| compound | space group | functional | single-crystal elastic constant C33 [GPa] | single-crystal elastic constant C44 [GPa] | ν (Hill average) | polycrystalline longitudinal sound velocity [km s⁻¹] | transverse wave speed cT in a polycrystalline solid [km s⁻¹] | elastic Debye temperature θD [K] |
|---|---|---|---|---|---|---|---|---|
| trigonal K2RhO2F | P-3m1 | SOGGA11 | 110.7 | 23.49 | 0.242 | 5.130 | 2.993 | 395.5 |